r2SCAN ΔSCF on r2SCAN+rVV10 geometries gives a surface Ta atom (bonded to 10 Ta, and to Cl of the adsorbate; 0.1 Å above the adsorbate-free surface's top heavy atom; one of 4 alike) beside reacted SiHCl3 (split into ClSi (on Ta), H (on Ta) and 2 × Cl (on Ta)) on clean Ta(110) (θ = 0.81 nm⁻²) (remark: its lab check passed, but had no case like this; other products may be lower) a Ta 4f7/2 BE (vs. EF, one-point calibration to experiment) of 22.05 eV, a Ta 4f7/2 chemical shift referenced to the substrate's own Ta 4f7/2 line of 0.48 eV, a Ta 4f7/2 CLS in the initial-state approximation, relative to the substrate peak of 0.57 eV and a relaxation contribution to the Ta 4f7/2 chemical shift with respect to the substrate peak of -0.09 eV.
r2SCAN ΔSCF on r2SCAN+rVV10 geometries gives a surface Ta atom (bonded to 5 N, and to S of the adsorbate; 0.1 Å below the adsorbate-free surface's top heavy atom) beside reacted SF4 (split into S (on Ta) and 4 × F (on Ta)) on clean, distorted cubic TaN(100) surface (θ = 0.65 nm⁻²) (remark: its lab check passed, but had no case like this; the thin slab distorts; the surface is metastable, as it has a lower form; the slab is probably too thin, so it may be 0.4 eV off; its calibration, in a metal, may not carry over; other products may be lower) a Ta 4f7/2 BE (vs. EF, one-point calibration to experiment) of 24.51 eV.